{"compound": "isolated neutral Mg–Sc atom pair", "system": "lowest electronic state found, head-on collision, by centre-of-mass energy", "method": "scalar-relativistic MP2", "remark": "not checked against measurements; less sure, as one determinant describes the pair poorly", "classical turning point at 1 eV [Å]": 2.706, "classical turning point at 100 eV [Å]": 0.910}
{"compound": "clean (0001) surface of ruthenium", "system": "reaction HfCp2Cl2 → C10H9Cl2Hf* + H* (by C-H scission; HfCp2Cl2 = dichlorobis(cyclopentadienyl)hafnium) at a full inhibitor layer of (dimethylamino)trimethylsilane (bound by SiMe3(NMe2) → SiC5H14N* + ½ H2; 1.9 per nm²), 1.57 nm² cell", "method": "rev-vdW-DF2//r²SCAN+rVV10", "remark": "not checked against measurements; the inhibitors move aside, over an unknown barrier", "reaction energy to the adsorbed products, relative to the separated reactants [eV]": -0.69}
{"compound": "InP", "space_group": "F-43m", "system": "Sb on P's site at the coherent twin boundary on (111), a rotation twin, charge 0", "method": "r²SCAN (VASP)", "remark": "not checked against measurements; no larger than its uncertainty", "change in the fault energy per 1% of sites (of the P sites, estimated for a dilute random solution) [mJ/m²]": 0.1}
{"compound": "initially bare Ir(111), after adsorbing 11.8 N per nm²", "system": "0.76 nm² cell", "method": "r²SCAN+rVV10", "remark": "from a provisional projection", "ICOHP averaged over the bonds from added N in a face-centred cubic (fcc) hollow to its 3 Ir neighbours [eV]": -4.52, "mean ICOBI per N–Ir bond for N adsorbed in an fcc hollow and coordinated to 3 Ir": 0.66}